DFT results

| formula | case | method | remark | Gibbs energy barrier at 80 °C (largest rise from the reactants or any minimum reached first) [kJ/mol] | log10 of the Eyring rate per bond in s⁻¹ (80 °C, 1 mol/L of etchant) |
|---|---|---|---|---|---|
| splitting of the silicon model compound Si(SiH3)(OH)F-SiH3 at the Si-Si bond by HF in water | with 3 extra explicit water molecules and 1 M etchant, via an associative route | ωB97M-V/SMD//B3LYP-D4 | this method missed its lab check; the change with temperature is unreliable | 84.8 | 0.3 |
| aqueous-phase oxidation of Ge(SiH3)3-SiH3 (a model cluster for SiGe) with H2O2 at the Ge-Si bond | 3 additional explicit water molecules, 1 M etchant, single-step oxidation | ωB97M-V/SMD//B3LYP-D4 | this method missed its lab check; the change with temperature is unreliable; ωB97M-V's barriers for Ge and SiGe are far above those from measured etch rates | 132.6 | -6.7 |
| the aqueous cleavage of the Ti-N bond of Ti(OH)3-NHTi(OH)3 (a cluster model of the oxidised surface of a nitride of Ti) by water (helped by NH3) | 3 further explicit waters, etchant at 1 mol/L, hydrolysis | ωB97M-V/SMD//B3LYP-D4 | this method missed its lab check; the change with temperature is unreliable; the metal has fewer neighbors than in many solids, so may react far more easily than its film; the metal may hold too few waters; ωB97M-V's barriers on metals are below measured ones; forms with a further bridge, which can be much lower, were left out | 28.0 | 8.7 |
| the aqueous cleavage of the Si-O bond of Si(CH3)2(CH2OC(O)(C(CH3)(=CH2)))-OCH3 by OH⁻ | 3 further explicit waters, etchant at 1 mol/L, associative path | ωB97M-V/SMD//B3LYP-D4 | this method missed its lab check; the change with temperature is unreliable | 62.7 | 3.6 |